Calculations on trigonal BaSrTiMnSe6 (P3m1) with TM (remark: doubtful: it includes the strain energy of another functional's geometry) yield an enthalpy of mixing ΔH_mix from the P-3m1 end members Ba2TiMnSe6 and Sr2TiMnSe6 of 1.355 meV atom⁻¹.